Crystal  Space group  System  Method  Remark  Binding energy of one added C atom [eV]  Volume that one added C atom takes up [Å³]  Change of the cell's net moment with one C atom added [μB]
Tm6Ni13Zn3  R-3m, no. 166  C in an interstitial position (C_{i})  DFT-r2SCAN  4f moments left out  0.97  -3.8  -0.30
TaNi12Si3  Im-3m, no. 229  C in an interstitial position (C_{i})  DFT-r2SCAN  -  -1.98  9.0  0.00
Ti6TaPd9  P4/mmm, no. 123  C in an interstitial position (C_{i})  DFT-r2SCAN  -  2.00  4.3  0.00
Zr3Ti3Pd16Al7  P4/mmm  interstitial C  DFT-r2SCAN  -  1.94  1.0  0.00
Ni3Ga2Sn  P-6m2  interstitial C  DFT-r2SCAN  -  -2.93  15.9  0.00
Ni3Si2  Pnma, no. 62  C in an interstitial position (C_{i})  DFT-PBEsol  -  -2.57  4.5  0.00
Ni9Ge4B2  I-42m  interstitial C  DFT-r2SCAN  -  -2.39  9.4  0.00